Crystal; Symmetry; Case; Functional; Remark; Result
Al2Ga3Sb3Se3; Pmm2; -; HSE12s; -; theoretical band-gap energy 0.88 eV
Ba3Hf2MnO9; P-3m1; neutral interstitial Cu, 30-atom cell; HSE; doubtful; theoretical largest energy gap near the Fermi level 1.970 eV
CuCd2InS4; Fmm2; -; WC; -; average volume per atom 22.7 Å³ per atom
Pd4AgAu3Zn2; Amm2; -; SG4; -; formation energy per atom -0.31 eV per atom
YScTa2O8; C2; substitutional N on the O site (site 4 of 4), 1 in 16; r²SCAN; -; "net spin magnetisation per cell 1 μ_B; largest on-site spin moment 0.537 μ_B"
FePSe; P2_1/c; -; r²SCAN; -; average volume per atom 14.4 Å³ per atom
Hf2ZrCN2; C2/m; substitutional O on the N site, 1 in 10; OFR2; doubtful: it includes the strain energy of another functional's geometry; substitution energy -1.19 eV
ordered InP0.5As0.5; Pmn2_1; (100) surface, 8.5 Å film; HISS; -; theoretical Eg (direct) 1.993 eV
Ca2AuGa; Amm2; -; SevenNet-l3i5 (machine-learned potential); doubtful: it relaxed to a cell whose proportions differ from the given one's by over 8%; formation energy per atom -0.65 eV per atom
ordered Sn0.5Ge0.1875Si0.3125; Pm; substitutional As on the Si site (site 3 of 5), 1 in 10; r²SCAN; -; mean density of states in a window of roughly ±0.4 eV centred on EF 0.137 states/eV per atom
Mn2SbVO6; P2_1/c; -; r²SCAN; not the ground state; total magnetic moment per atom 1.20 μB per atom
LaNi6Ge4; P-6m2; substitutional Zn on the Ge site (9-fold site), 1 in 12; r²SCAN+SOC; doubtful: it includes the strain energy of another functional's geometry; substitution energy 0.86 eV